tetragonal germania, K in an interstitial position (K_i), atoms exchanged with reservoirs of the pure elements by rev-vdW-DF2 with HSE06 band edges (remark: a lower state may be missing; not checked against measurements) → formation energy with Fermi level in mid gap 6.06 eV, most stable charge with Fermi level in mid gap 1 e
polar orthorhombic (Pca21) HfO2 with Lu on 6.25% of the cation sites and compensating vacancies on 1.56% of the O sites, in-plane cell vectors of the polar phase's (111) plane scaled by -2% biaxial strain, own orientation of lowest energy, one special quasi-random Hf30Lu2O63 cell by HSE06 on r2SCAN+rVV10 geometries (remark: not checked against measurements) → calculated band gap (counting any defect levels) 4.90 eV
hexagonal lanthana [P-3m1, no. 164], vacancy–Zr complex (VO–ZrLa), charge 0, spin 1/2, on the O site with 4 La at a mean 2.39 Å, about Cs symmetry, nucleus: La with 7 O at 2.37 to 2.77 Å, 5.04 Å from the atom with the most spin by DD-PBE0 on HSE06 geometries (remark: this charge is never the stable one) → net spin on the atom (in its Voronoi cell) 0.035 electrons
an O vacancy with 2 N in place of 2 O beside it near the interface of amorphous SiO2 on amorphous InGaZnO4 (model 2), 2.3 Å into the amorphous InGaZnO4 from interface 1 by DFT-HSE06 (remark: one site in one model; involves a charge at which two N have bonded as N2 or its anion; the defect moves or rebonds away from this site; its depth differs with its charge) → net spin moment (charge state +6) 0.00 μB